1. ordered In₀.₇₅Ga₀.₂₅P₀.₂₅As₀.₇₅ (space group P3m1), silicon-on-arsenic substitution (next to 3 Ga and 1 In), 1 of 12 replaced: r2SCAN+D3(BJ)+SOC (remark: doubtful: it includes the strain energy of another functional's geometry) substitutional energy 1.50 eV
2. Ag9Zn2Al (space group P4/mmm), neutral Ag vacancy (site 3 of 4), 24-atom cell, from the pure elements: DFT (r2SCAN) E_f 0.68 eV